First-principles data

r2SCAN+rVV10 run on wurtzite Al0.67Sc0.33N(0001) film sandwiched between N-terminated VN(111) electrodes under short-circuit conditions, 8 cation planes thick, ordered alloy with zigzag chains of the rarer cation, rock-salt VN strained to fit the film, abrupt single-domain model, at the interface that the polarization points toward (remark: not checked against measurements; an electrode reconstructed) finished: density of atomic contacts across the interface between film-side Al and electrode-side N = 3.6 per nm², shortest distance from a film aluminum atom to an electrode nitrogen atom = 1.95 Å, interatomic distance averaged over Al(film)···N(electrode) contacts = 1.95 Å, density of atomic contacts across the interface between film-side Sc and electrode-side N = 10.9 per nm², shortest distance from a film scandium atom to an electrode nitrogen atom = 2.34 Å, interatomic distance averaged over Sc(film)···N(electrode) contacts = 2.35 Å
r2SCAN+rVV10 run on a shorted capacitor of wurtzite AlN (0001) between N-ended NbN(111) electrodes, 8 cation planes thick, rock-salt NbN strained to fit the film, abrupt single-domain model, at the interface that the polarization points toward (remark: not checked against measurements; an electrode reconstructed) finished: density of atomic contacts across the interface between film-side Al and electrode-side N = 12.0 per nm², shortest distance from a film aluminum atom to an electrode nitrogen atom = 1.90 Å, interatomic distance averaged over Al(film)···N(electrode) contacts = 1.90 Å
r2SCAN+rVV10 run on a shorted capacitor of wurtzite Al0.75Y0.25N (0001) between Nb-ended NbN(111) electrodes, 8 cation planes thick, ordered alloy with zigzag chains of the rarer cation, rock-salt NbN strained to fit the film, abrupt single-domain model, at the interface that the polarization points toward (remark: not checked against measurements; the electrode is strained by up to 7.4%; an electrode reconstructed) finished: density of atomic contacts across the interface between film-side Al and electrode-side N = 2.7 per nm², shortest distance from a film aluminum atom to an electrode nitrogen atom = 1.86 Å, interatomic distance averaged over Al(film)···N(electrode) contacts = 1.86 Å, density of atomic contacts across the interface between film-side N and electrode-side Nb = 2.7 per nm², shortest distance from a film nitrogen atom to an electrode niobium atom = 2.43 Å, interatomic distance averaged over N(film)···Nb(electrode) contacts = 2.43 Å